DFT results

formula & symmetry & system & method & remark & result & experimental value \\
\hline
CsVSe2 & I-42d & - & a test of r2SCAN+rVV10's magnetic order (no splitting calculated) & not an altermagnet & mean altermagnetic splitting in HSE06 0.000 eV & - \\
ZnInTe & Imm2 & - & r2SCAN+rVV10 & - & density 6.10 g/cm³; energy above competing phases 118 meV/atom; cohesive energy 2.52 eV/atom; states at Fermi level 0.17 per eV per atom & - \\
Zr2PtSb4 & Pbam & - & r2SCAN+rVV10 & - & formation energy -0.4 eV/atom & - \\
CrSi2O5 & C2/m & - & the RPA on the spins' coupling (on r2SCAN+U's orbitals) & - & lead of parallel spins by the RPA -156 meV per magnetic atom & - \\
Co4NiIr5 & Amm2 & - & r2SCAN meta-GGA & - & density 16.20 g/cm³; energy above competing phases 14 meV/atom; cohesive energy 5.91 eV/atom; states at Fermi level 0.67 per eV per atom & - \\
Ni2In-type CaF2 & P63/mmc & - & an optimally tuned hybrid & - & computed band gap 11.2 eV & CaF2 (fluorite, Fm-3m): band gap 12.0 eV \\
Li3WO4(OH) & P-1 & compare: mixture & RPBE & - & volume in RPBE 10.70 Å³ per atom; formation energy in RPBE -1.906 eV per atom & - \\
Cu2Be2O5 & Pca21 & - & r2SCAN meta-GGA & - & volume 9 Å³/atom & - \\
Ag2S2O5 & Cm & - & r2SCAN+rVV10 & - & density 4.56 g/cm³; energy above competing phases 61 meV/atom; cohesive energy 3.90 eV/atom & - \\
Ba2Sr2MnFeTaWO12 & Cc & - & r2SCAN meta-GGA & - & bulk modulus 124 GPa & - \\
YCr & Pm-3m & - & r2SCAN meta-GGA & - & volume 24 Å³/atom & - \\
CuSc2O4 & I41/amd & - & r2SCAN meta-GGA & - & formation energy -2.8 eV/atom & - \\
Ba3MnIr3O14 & Cm & - & HSE06 hybrid DFT & - & computed band gap 0.0 eV & - \\
Mn2Ga6P & Cmm2 & - & r2SCAN meta-GGA & - & formation energy -0.2 eV/atom & - \\
Mn2Cu3Al & R-3m & - & r2SCAN meta-GGA & - & net magnetic moment 0.0 μB/atom & - \\
HfZr2C & I4/mmm & - & r2SCAN meta-GGA & - & density 8.47 g/cm³; energy above competing phases 147 meV/atom; cohesive energy 6.77 eV/atom; states at Fermi level 0.98 per eV per atom & - \\